DFT results

NaLi2TaO4 (C2/m, #12) by BLYP (remark: doubtful) => hole effective mass (harmonic mean over directions) 1.273 mₑ
Cu2CdSiSe2Te2 (Fmm2, #42) by r2SCAN meta-GGA => hole effective mass (harmonic mean over directions) 0.276 mₑ
ordered Na0.4K0.6Br (C2/m, #12) by GGA-PBEsol => hole effective mass (harmonic mean over directions) 1.194 mₑ, G_Hill 9.13 GPa, polycrystalline Young's modulus (Hill) 23.24 GPa, Poisson's ratio ν_H in the Hill approximation 0.272, longitudinal acoustic velocity (polycrystalline average) 3.129 km s⁻¹
NaAcPb2Se4 (I4/mmm, #139) by GGA-PBEsol => hole effective mass (harmonic mean over directions) 0.131 mₑ, G_Hill 24.41 GPa, polycrystalline Young's modulus (Hill) 62.67 GPa, C11 126.1 GPa, C12 14.72 GPa, C13 14.51 GPa